Q: What does HSE12 give for the (100) surface of LiBaGaP2 (space group C2/m) (10.8 Å film)?
A: The IP is 3.82 eV.

Task: estimate the r2SCAN result for the (100) surface of CrSnO4 (space group I-4m2) (5.7 Å film).
Answer: IP 5.45 eV

Task: estimate the HSE06 result for a neutral Pt antisite on the Se site (Pt$_{Se}$) (site 1 of 2) in a sheet of ordered PtS$_{0.5}$Se$_{1.5}$ (24-atom simulation cell) (remark: doubtful).
Answer: IP 6.26 eV

Task: estimate the HSE06 result for the (11-20) face of AlGa$_{3}$PSb$_{3}$ (space group P3m1, No. 156) (8.4 Å thick film).
Answer: IP 5.24 eV

Task: estimate the SCAN result for the (100) face of Cd$_{2}$BeSeTe$_{2}$ (space group Imm2, No. 44) (8.4 Å thick film).
Answer: IP 5.40 eV

Task: estimate the MS0 result for the (100) face of HgCd$_{2}$Mg$_{2}$Te$_{5}$ (space group Imm2, No. 44) (6.9 Å thick film).
Answer: IP 5.52 eV

Q: What does optPBE-vdW give for the (001) face of AgYSSe (space group P2$_{1}$, No. 4) (13.0 Å thick film)?
A: The IP is 6.26 eV.

Q: What does HISS give for the (11-20) face of ZnLaPS (space group R-3m, No. 166) (10.8 Å thick film)?
A: The IP is 4.82 eV.